First-principles data

r2SCAN run on calcium gold germanide (CaAuGe) (space group Imm2) finished: nearest neighbours (Au–Ge) = 2.63 Å, nearest neighbours (Ca–Au) = 3.07 Å, nearest neighbours (Ca–Ge) = 3.07 Å
r2SCAN+rVV10 run on C8H12CdCl2N6O6 (space group P-1) finished: nearest neighbours (O–H) = 0.97 Å, nearest neighbours (N–H) = 1.01 Å, nearest neighbours (C–H) = 1.08 Å, nearest neighbours (C–O) = 1.23 Å, nearest neighbours (O–N) = 1.23 Å, nearest neighbours (C–N) = 1.31 Å
r2SCAN+U+rVV10 run on thallium vanadium bromide (TlVBr4) (space group C2/m) finished: nearest neighbours (V–Br) = 2.51 Å, nearest neighbours (Tl–Br) = 3.26 Å
r2SCAN+U+rVV10 run on cadmium iron iodide (Cd2FeI6) (space group C2/m) finished: nearest neighbours (Fe–I) = 2.87 Å, nearest neighbours (Cd–I) = 2.98 Å
r2SCAN+rVV10 run on C4H2KN5O6 (space group P2_1/c) finished: nearest neighbours (K–O) = 2.68 Å
r2SCAN run on KCuTiSeS2 (space group P2_1/m) finished: nearest neighbours (Cu–S) = 2.25 Å, nearest neighbours (Cu–Se) = 2.43 Å, nearest neighbours (Ti–S) = 2.47 Å, nearest neighbours (K–S) = 3.15 Å
r2SCAN run on intermetallic Sr2Zn3AlSn4 (space group P-4m2) finished: nearest neighbours (Zn–Sn) = 2.62 Å, nearest neighbours (Al–Sn) = 2.78 Å, nearest neighbours (Sr–Zn) = 3.57 Å
r2SCAN+rVV10 run on H2Se (space group Pbcm) finished: nearest neighbours (H–Se) = 1.48 Å
r2SCAN run on Mg3Au2Ga3 (space group Cmcm) finished: nearest neighbours (Ga–Ga) = 2.55 Å, nearest neighbours (Au–Ga) = 2.56 Å, nearest neighbours (Mg–Ga) = 2.73 Å, nearest neighbours (Mg–Au) = 2.81 Å
r2SCAN run on Au3Zn4Ga (space group P4/mmm) finished: nearest neighbours (Au–Ga) = 2.69 Å, nearest neighbours (Zn–Zn) = 2.71 Å, nearest neighbours (Au–Zn) = 2.73 Å
r2SCAN+rVV10 run on cesium lanthanum neptunium telluride (Cs3La2NpTe6) (space group C2/m) finished: nearest neighbours (Np–Te) = 3.19 Å, nearest neighbours (La–Te) = 3.24 Å, nearest neighbours (Cs–Te) = 3.80 Å
r2SCAN run on intermetallic Nb3Mn8Al (space group Cm) finished: nearest neighbours (Mn–Mn) = 2.38 Å, nearest neighbours (Mn–Al) = 2.82 Å, nearest neighbours (Nb–Mn) = 2.82 Å, nearest neighbours (Nb–Nb) = 2.83 Å
r2SCAN run on ordered Ga0.75Al0.25 (space group Cmmm) finished: nearest neighbours (Ga–Al) = 2.88 Å, nearest neighbours (Ga–Ga) = 2.88 Å
r2SCAN run on ordered Ba0.5Ca0.5In0.5Ga0.5 (space group F-43m) finished: nearest neighbours (Ba–Ga) = 3.45 Å, nearest neighbours (Ba–In) = 3.45 Å, nearest neighbours (Ca–In) = 3.45 Å
r2SCAN+rVV10 run on C10H12O2S4W (space group P-1) finished: nearest neighbours (H–C) = 1.09 Å, nearest neighbours (C–O) = 1.15 Å, nearest neighbours (C–C) = 1.37 Å, nearest neighbours (C–S) = 1.71 Å, nearest neighbours (W–C) = 1.99 Å
r2SCAN run on intermetallic Mn2Pd3CuIn2 (space group R3m) finished: nearest neighbours (Mn–Cu) = 2.69 Å, nearest neighbours (Pd–In) = 2.72 Å, nearest neighbours (Cu–In) = 2.73 Å, nearest neighbours (Mn–Pd) = 2.73 Å
r2SCAN run on SrCu2SiS4 (space group I-42m) finished: nearest neighbours (Si–S) = 2.13 Å, nearest neighbours (Cu–S) = 2.38 Å, nearest neighbours (Sr–S) = 2.96 Å
r2SCAN run on BaRhSn (space group C2/m) finished: nearest neighbours (Rh–Sn) = 2.63 Å, nearest neighbours (Ba–Rh) = 2.96 Å
r2SCAN run on intermetallic Mn2Pd5Sn (space group Pbam) finished: nearest neighbours (Mn–Pd) = 2.68 Å, nearest neighbours (Pd–Sn) = 2.68 Å
r2SCAN run on intermetallic Ni14IrZn (space group Amm2) finished: nearest neighbours (Ni–Ni) = 2.45 Å, nearest neighbours (Ni–Ir) = 2.49 Å, nearest neighbours (Ni–Zn) = 2.49 Å
r2SCAN+U run on ordered K0.25Li0.75CuF3 (space group C2/m) finished: nearest neighbours (Cu–F) = 1.88 Å, nearest neighbours (Li–F) = 1.95 Å, nearest neighbours (K–F) = 2.68 Å
r2SCAN run on intermetallic FePd9Al2 (space group P4/mmm) finished: nearest neighbours (Fe–Pd) = 2.72 Å, nearest neighbours (Pd–Al) = 2.72 Å, nearest neighbours (Pd–Pd) = 2.72 Å
r2SCAN run on intermetallic Sc3Rh2Al (space group P4/mmm) finished: nearest neighbours (Sc–Rh) = 2.77 Å, nearest neighbours (Sc–Al) = 2.92 Å
r2SCAN+U run on HgCoPu2O8 (space group Cmmm) finished: nearest neighbours (Pu–O) = 1.85 Å, nearest neighbours (Co–O) = 1.94 Å, nearest neighbours (Hg–O) = 2.04 Å